Calculated properties

DD-RSH-CAM run on Bi2 Cl2 Mg1 Mn1 S4 (space group C2/m), neutral Cl interstitial (Cl_i), supercell of 30 atoms (remark: not the ground state) finished: calculated largest spacing between adjacent energy levels near the Fermi level = 1.512 eV, calculated gap between the highest occupied and lowest unoccupied levels = 0.366 eV, net μ_spin per cell = 14 Bohr magnetons, maximum site-projected spin moment = 4.636 Bohr magnetons
HSE06 run on Ba1 P10 Si7 (space group P1), Te-on-P substitution (Te_P) (site 3 of 10), 1 in every 20 substituted finished: calculated largest spacing between adjacent energy levels near the Fermi level = 1.219 eV, calculated gap between the highest occupied and lowest unoccupied levels = 0.000 eV